First-principles data

crystal	symmetry	system	theory	ionization potential [eV]
SrAgBi	F-43m	(110) surface, 5.0 Å film	HISS+SOC	3.68